Calculated properties

Li_Cd in Cd3BeTe4 (P-43m, no. 215) was studied in HSE06, where its transition level above valence band (0/-1) equals 0.13 eV and its transition level below conduction band (0/-1) equals 1.97 eV. The Si_Ga–Zn_Ga pair in IGZO (P2/m, no. 10) (alloy with ordered site occupancy) was studied in HSE06 (remark: shallow levels aren't counted), where its highest stable charge equals 1 e and its lowest stable charge equals 0 e. Within r²SCAN with HSE06 band edges, Se_Br in Y3O4Br (Cmcm, no. 63) (under the most favorable growth conditions for the defect) is found to have a formation energy with Fermi level at valence band top (charge +1) of 0.28 eV, a formation energy with Fermi level at valence band top (charge 0) of 1.14 eV and a formation energy with Fermi level at valence band top (charge -1) of 3.12 eV. Within r²SCAN+rVV10, Nb2CSe2 (P-3m1, no. 164) is found to have a volume of 17.4 Å³/atom. P_S in RbPt2S3 (R-3m, no. 166) (under the most favorable growth conditions for the defect) was studied in r²SCAN with HSE06 band edges, where its formation energy with Fermi level at valence band top (charge +1) equals 0.44 eV, its formation energy with Fermi level at valence band top (charge 0) equals 1.18 eV and its formation energy with Fermi level at valence band top (charge -1) equals 2.50 eV. P_Si in Ag2CdSiTe2Se2 (C2, no. 5) (under the most favorable growth conditions for the defect) was studied in r²SCAN+rVV10 with HSE06 band edges (remark: further charges may be stable), where its formation energy with Fermi level at valence band top (charge +1) equals 0.40 eV, its formation energy with Fermi level at valence band top (charge 0) equals 1.28 eV and its formation energy with Fermi level at valence band top (charge -1) equals 2.15 eV. Within r2SCAN, the (0001) surface plane of molybdenum dinitride (P63/mmc, no. 194) (outermost layer N, subsurface Mo) is found to have a surface energy of 2.13 J/m2. The Mg_Al–N_O pair in theta-alumina was studied in r2SCAN (remark: Mg_Al–N_O(+3) has rearranged away from the named sites; the host may rearrange around Mg_Al–N_O(+3)), where its binding energy (positive if they attract) (Mg_Al(0) + N_O(+3) → Mg_Al–N_O(+3)) equals 1.01 eV. A self-trapped hole in Cu2Al2SeS3 (C2) was studied in r2SCAN (remark: no self-trapped carrier was found), where its trapping energy equals 0.00 eV. The (201) surface plane of potassium hexabromoselenate (P4/mnc, no. 128) (outermost layer half a layer of Br, subsurface half a layer of Br, half a layer of K2Br2, half a layer of Br, Se, half a layer of Br and K2Br2) was studied in r²SCAN+rVV10, where its outer atoms move out from slab middle (Br) equals -0.10 Å. Mg on Ba's site in Ba3MgTa2O9 (P-3m1) (site 1a at 0 0 0) was studied in r²SCAN with HSE06 band edges, where its zero phonon line (electron capture at charge +1) equals 4.10 eV, its relaxation energy (electron capture at charge +1) equals 1.26 eV, its mean phonon energy (electron capture at charge +1) equals 53 meV, its lower bound on the Huang Rhys factor (electron capture at charge +1) equals 23.8, its classical barrier to nonradiative capture (electron capture at charge +1) equals 1.61 eV and its emission peak if radiative (electron capture at charge +1) equals 2.85 eV. The (10-11) surface plane of Sc7P3 (P63mc, no. 186) (outermost layer 2 Sc, subsurface ScP and, on the other side, outermost layer Sc, subsurface 2 P) was studied in r2SCAN, where its mean surface energy equals 1.35 J/m² and its mean tensile surface stress averaged over directions equals 0.9 N/m. The (02-21) surface plane of Cu3VSeS3 (R3m, no. 160) (outermost layer V, subsurface 2 S) was studied in r2SCAN, where its work function equals 4.32 eV. Within r²SCAN with HSE06 band edges, Li_Mg in Mg2HgS3 (Fdd2, no. 43) (16b site (0.0, 0.17, 0.5), under growth conditions most favorable to the defect) is found to have a formation energy with Fermi level at valence band top (charge +1) of 0.60 eV, a formation energy with Fermi level at valence band top (charge 0) of 1.16 eV and a formation energy with Fermi level at valence band top (charge -1) of 1.74 eV. Within r²SCAN with HSE06 band edges, P on Si's site in Ga2Si2O7 (P21/c) is found to have a zero phonon line (hole capture at charge 0) of 5.11 eV, a relaxation energy (hole capture at charge 0) of 1.99 eV, a mean phonon energy (hole capture at charge 0) of 58 meV, a lower bound on the Huang Rhys factor (hole capture at charge 0) of 34.3, a classical barrier to nonradiative capture (hole capture at charge 0) of 1.22 eV and an emission peak if radiative (hole capture at charge 0) of 3.12 eV. The (10-10) surface plane of NiPtIrO6 (P-31c, no. 163) (outermost layer PtO2 (out of PtIrO4), subsurface IrO2 (out of PtIrO4) and Ni2O4) was studied in r2SCAN, where its tensile surface stress averaged over directions equals 0.2 N/m. Within r²SCAN with HSE06 band edges, O_i in clinopyroxene magnesium metagermanate (C2/c, no. 15) (remark: further charges may be stable) is found to have a unpaired electrons (charge +1) of 1, a unpaired electrons (charge 0) of 0.00 and a unpaired electrons (charge -2) of 0.00. Within r²SCAN+rVV10, the (-111) surface plane of AuP10 (P-1, no. 2) (outermost layer Au2P, subsurface 2 P) is found to have a tensile surface stress averaged over directions of 0.1 N/m. The Al_Si–C_N pair in beta-silicon nitride was studied in PBE0, where its binding energy (positive if they attract) (Al_Si(0) + C_N(+1) → Al_Si–C_N(+1)) equals 0.01 eV, its binding energy (positive if they attract) (Al_Si(-1) + C_N(+1) → Al_Si–C_N(0)) equals 0.38 eV, its binding energy (positive if they attract) (Al_Si(-1) + C_N(0) → Al_Si–C_N(-1)) equals -0.44 eV and its binding energy (positive if they attract) (Al_Si(-1) + C_N(-1) → Al_Si–C_N(-2)) equals -1.37 eV. Within r²SCAN+rVV10, the (11-20) surface plane of ordered Ba0.5Sr0.5As (P-62m, no. 189) (outermost layer 2 Ba, subsurface Ba, from the bulk band edges) is found to have an electron affinity of 1.24 eV. Within r2SCAN, the (11-20) surface plane of barium hexafluoroplatinate (R-3m, no. 166) (outermost layer 2 F, subsurface BaPtF2) is found to have an outer atoms move out from slab middle (F) of 0.01 Å. Within r²SCAN+rVV10, the (11-20) surface of Ba3Sr3As2P4 (P-62m) (ending in 2 Ba over Ba and, on the other side, ending in Sr over 2 Sr) (remark: The ionisation energy lies outside the usual range, so it may be wrong) is found to have a mean surface energy of 0.76 J/m², a filled surface states above valence top of 0.16 eV and a mean tensile surface stress averaged over directions of 0.5 N/m. Within r2SCAN, the (10-11) surface plane of tungsten tetraboride (P63/mmc, no. 194) (outermost layer B, subsurface 2 B) is found to have a work function of 5.11 eV. SrCaN (P21/m, no. 11) was studied in r²SCAN+rVV10, where its layer thickness between outermost nuclei equals 2.87 Å, its layer spacing in the crystal equals 6.74 Å and its shortest contact between layers equals 4.47 Å.